DFT results

| compound | space group | system | functional | remark | result |
|---|---|---|---|---|---|
| Al3GaO6 | Cm | neutral O vacancy (site 6 of 6), 30-atom cell | DFT-PBEsol | - | mean outward shift of the defect site's first shell of neighbours -0.045 Å; largest shift of a host atom 0.216 Å |
| NbWS4 | Cm | - | optB86b-vdW | doubtful: it includes the strain energy of another functional's geometry | formation energy -1.1 eV per atom |
| Nb2WCN2 | P3m1 | neutral oxygen interstitial (O_i), 24-atom cell, from the pure elements | DFT-PBE | - | formation energy 3.7 eV |
| Si3CGe2 | P3m1 | gallium dopant on a silicon site (Ga_Si) (next to 1 C), 1 in 12 | PET-OMAD-S (machine-learned potential) | - | substitution energy 0.5 eV |
| monoclinic GaAlO3(001) slab | C2/m | 11.0 Å film | DFT (LDA) | - | electron affinity 5.5 eV |
| TiFe3N | Pm-3m | - | RPBE | - | magnetic moment 0.3 μB per atom |
| Si3H | - | freestanding sheet | DFT (LDA) | - | lattice constant a 3.812 Å; height between the outermost atoms 10.03 Å |
| ordered Ga0.25Al0.75N(010) slab | Cm | 4.7 Å film | DFT-PBE | - | ionization energy 5.4 eV |